DFT (r2SCAN) predicts that Li₇VAl₇Si₈ [F4̄3m] has a rigidity modulus of 46 GPa and a modulus of elasticity of 113 GPa. r2SCAN+rVV10 predicts that LiZrON [Cmcm] has a rigidity modulus of 61 GPa and a modulus of elasticity of 159 GPa. DFT (r2SCAN) gives TiMnSi [P6̄2m] a rigidity modulus of 89 GPa and a modulus of elasticity of 215 GPa. DFT (PBEsol) gives MgV2B6 [P63/mmc] a rigidity modulus of 240 GPa and a modulus of elasticity of 544 GPa. r2SCAN+rVV10 predicts that Cr2Se2S [Pbcn] has a rigidity modulus of 58 GPa and a modulus of elasticity of 146 GPa. DFT (r2SCAN) gives Fe₄Al₂GeSi [P1] a rigidity modulus of 87 GPa and a modulus of elasticity of 218 GPa. r2SCAN+rVV10 gives PbCd3O2(OH)4F2 [P2/m] a rigidity modulus of 35 GPa and a modulus of elasticity of 94 GPa. DFT (PBEsol) predicts that LuCoC [P42/mmc] has a rigidity modulus of 71 GPa and a modulus of elasticity of 187 GPa. DFT (r2SCAN) predicts that Na₂B₆Se₃ [R3̄c] has a rigidity modulus of 23 GPa and a modulus of elasticity of 60 GPa. DFT (r2SCAN) gives ScIr₆SnB [F4̄3m] a rigidity modulus of 135 GPa and a modulus of elasticity of 348 GPa. DFT (r2SCAN) gives Zr₃O [P6₃/mmc] a rigidity modulus of 38 GPa and a modulus of elasticity of 104 GPa. r2SCAN+U predicts that LuCuO₃ [C2/m] has a rigidity modulus of 63 GPa and a modulus of elasticity of 167 GPa. r2SCAN+U predicts that NaY₃FeOs₃O₁₄ [R3̄m] has a rigidity modulus of 97 GPa and a modulus of elasticity of 247 GPa. r2SCAN+rVV10 gives CuIn₄O₃(OH)₉ [P1] a rigidity modulus of 48 GPa and a modulus of elasticity of 126 GPa. r2SCAN+rVV10 gives CaAuSb [P6₃mc] a rigidity modulus of 31 GPa and a modulus of elasticity of 78 GPa. DFT (r2SCAN) predicts that YMn₃B₂ [P6/mmm] has a rigidity modulus of 112 GPa and a modulus of elasticity of 260 GPa. r2SCAN+rVV10 predicts that InZr₃F₁₃ [R3̄m] has a rigidity modulus of 21.3 GPa and a modulus of elasticity of 55.3 GPa. DFT (r2SCAN) predicts that Th₂TaIr₅O₂ [I4/mmm] has a rigidity modulus of 75 GPa and a modulus of elasticity of 199 GPa. r2SCAN+U gives TiNb₂O₃ [P4/mmm] a rigidity modulus of 146 GPa and a modulus of elasticity of 367 GPa. DFT (r2SCAN) gives NbVO5 [P42/m] a rigidity modulus of 38 GPa and a modulus of elasticity of 90 GPa. DFT (r2SCAN) predicts that WC-type RuB has a rigidity modulus of 193 GPa and a modulus of elasticity of 483 GPa. DFT (r2SCAN) gives TaMoFe₄Al₂ [P4/mmm] a rigidity modulus of 105 GPa and a modulus of elasticity of 257 GPa. r2SCAN+rVV10 predicts that Ta3Ni4WTe4 [P2/m] has a rigidity modulus of 27 GPa and a modulus of elasticity of 70 GPa. r2SCAN+rVV10 gives LiAl(CO₃)₂·10H₂O [P1̄] a rigidity modulus of 13.1 GPa and a modulus of elasticity of 32.4 GPa. DFT (r2SCAN) gives Ti₂CoNi [Pm3̄m] a rigidity modulus of 58 GPa and a modulus of elasticity of 155 GPa. DFT (r2SCAN) gives CsBH₄ [F4̄3m] a rigidity modulus of 6 GPa and a modulus of elasticity of 16 GPa. DFT (r2SCAN) gives MgCd₂ZnTe₄ [I4̄] a rigidity modulus of 16 GPa and a modulus of elasticity of 43 GPa. DFT (r2SCAN) predicts that AmCo₂ [I4₁/amd] has a rigidity modulus of 16 GPa and a modulus of elasticity of 44 GPa. r2SCAN+U predicts that Ru2O5 [C2/c] has a rigidity modulus of 97 GPa and a modulus of elasticity of 243 GPa. r2SCAN+rVV10 predicts that Cs₂InBi [I4₁cd] has a rigidity modulus of 7 GPa and a modulus of elasticity of 17 GPa. DFT (PBEsol) predicts that TiTa2V2C4As [P63/mmc] has a rigidity modulus of 185.6 GPa and a modulus of elasticity of 453 GPa. r2SCAN+D4 predicts that monoclinic As₂Se₃ [P2₁/c] has a rigidity modulus of 12 GPa and a modulus of elasticity of 30 GPa. Experiment gives As2Se3 (amorphous) a shear modulus of 7 GPa (solid-like (unrelaxed) modulus of the glass). Experiment gives As2Se3 (amorphous, glass) a Young's modulus of 18.3 GPa.